DFT results

Al2Ti [Cmmm], 0.2 at.% excess Al, with the a axis shorter than b
functional: r2SCAN + transition-state theory with r2SCAN vibrations
remark: this method missed its lab check on diffusion in compounds; uses lower magnetic states in which it wasn't relaxed; a lower path may exist
Arrhenius activation energy at 300 °C of the net-transport (not tracer) diffusivity of whole formula units (along c): 3.59 eV
log10 of the net-transport (not tracer) diffusivity of whole formula units in cm²/s at 100 °C (along c): -51.0
log10 of the net-transport (not tracer) diffusivity of whole formula units in cm²/s at 300 °C (along c): -34.1
log10 of the net-transport (not tracer) diffusivity of whole formula units in cm²/s at 400 °C (along c): -29.4
prefactor of the net-transport (not tracer) diffusivity of whole formula units (along c): 0.003 cm²/s
activation volume of the net-transport (not tracer) diffusivity of whole formula units (along c): 1.05 atomic volumes